Task: estimate the r2SCAN + dilute-defect thermodynamics result for Al6Re in Cmcm (0.2 atomic percent excess aluminum) (remark: this method missed its lab check on diffusion in compounds; a lower path may exist).
Answer: effective activation energy at 300 °C of diffusion by the Re interstitial, formation plus migration (along a) 5.06 eV